DFT results

HSE06 run on monoclinic zirconia (space group P21/c), hafnium replacing zirconium next to lanthanum replacing zirconium, charge 0, spin 1/2, about C1 symmetry, nucleus: O with 1 Hf at 2.04 Å, 1 O at 2.11 Å, 1 Zr at 2.12 Å and 1 La at 2.38 Å, with the most spin (remark: a lower, rearranged state exists) finished: p-orbital spin population in the atom's PAW sphere = 0.415 electrons
r2SCAN run on HfO2 (space group Pca21), C on O's site next to a vacancy of O, charge +2, at a 3-fold site of O, C1 symmetry, local vibrational mode: the only one, an asymmetric O-C-Hf stretch (remark: its lab check passed, but had no case like this) finished: harmonic frequency ω = 889 cm^-1, harmonic frequency with ¹³C substituted for ¹²C at the defect C atom = 864 cm^-1, harmonic wavenumber after ¹⁶O → ¹⁸O isotopic substitution of one oxygen atom 1.51 Å from the defect's carbon = 877 cm^-1
rev-vdW-DF2 run on clean (110) surface of tungsten, band of the W-O stretch of O bonded to Mo and W (mixed with the Mo-O stretch of O bonded to Mo and W; one mode per cell) at the reacting site after the step MoO2Cl2 → MoO2Cl* + Cl*, lateral cell size 1.1 nm² (remark: not checked against measurements; the product may have lower forms) finished: IR band intensity per simulation cell (electric field along the surface normal) = 9.6 km/mol
PBEsol run on Mn diffusion along the coincidence interface of Cu(111) with N-terminated wurtzite AlN(000-1), 13:9 heterointerface supercell, azimuthal angle 13.9°, misfit strain of -2.2% and -2.2% accommodated in AlN (remark: the same calculation in r2SCAN missed its lab check; an idealized interface; the cell's two interfaces act on each other across the thin layer) finished: relative energy of substitutional Mn, referenced to the most stable Mn state there = 0.00 eV, energy difference between the substitutional Mn–vacancy pair on Cu sites and the most stable state of Mn there = 0.59 eV
DD-RSH-CAM run on zinc-blende Ge0.5Si0.5, cerium replacing germanium (remark: a charge may not be stable; not converged with the cell's size; not checked against measurements) finished: emission linewidth at 300 K for electron capture by the 0 charge state = 0.26 eV
r2SCAN run on hexagonal La2O3 (space group P-3m1), Y on La's site next to interstitial O, charge -2, on the O site with 4 La at 2.37 to 2.45 Å finished: O Bader charge (one atom, 6.2 Å from the defect center) = -1.39 e
PBEsol run on α-cristobalite SiO2(101) surface with 4.9 single silanol groups per nm², band of the torsion of OH bonded to Si (the lower in wavenumber of 2 such; one mode per cell) at the reacting site after the step O-SiMe3* + SiH2(NEt2)2 → O-SiH2(NEt2)* + SiMe3(NEt2) (earlier: SiMe3(NMe2) binds at O-H and loses NMe2 as HNMe2), lateral cell size 1.6 nm² (remark: such values missed their lab check in r2SCAN+rVV10; the product may have lower forms) finished: harmonic frequency ω = 882 cm^-1
LAK on r²SCAN geometries run on amorphous Ga2O3, Ga atom (bonded to 5 O; 3.13 Å from the defect) at an O vacancy holding two H (charge +2; as one H on metal and a hydroxyl; the missing O was bonded to 3 Ga; nearest metals Ga at 1.8 Å, Ga at 1.8 Å, Ga at 2.3 Å, Ga at 2.9 Å and Ga at 3.3 Å) (remark: such values missed their lab check; a learned potential made the glass) finished: C_Q(⁷¹Ga) = -18.0 MHz